Computed values

| crystal | method | result |
|---|---|---|
| Ni(CH3N(CH2)CH2CH2N(CH3)CH3)(ads) on Ni2Al3(10-11) with outermost Al layer | rev-vdW-DF2 | shortest bond from adsorbate Ni to surface Al 2.35 Å; shortest bond from adsorbate C to surface Al 2.05 Å; shortest bond from adsorbate N to surface Al 2.17 Å; longest C-N bond length within the adsorbate 1.52 Å; C-C bond length within the adsorbate 1.53 Å; Ni-N bond length within the adsorbate 2.10 Å |
| Ni(CO) adspecies on the Al termination of NiAl(100) | rev-vdW-DF2 | shortest bond from adsorbate Ni to surface Al 2.33 Å; shortest bond from adsorbate Ni to surface Ni 2.57 Å; Ni-C bond length within the adsorbate 1.75 Å; C-O bond length within the adsorbate 1.16 Å |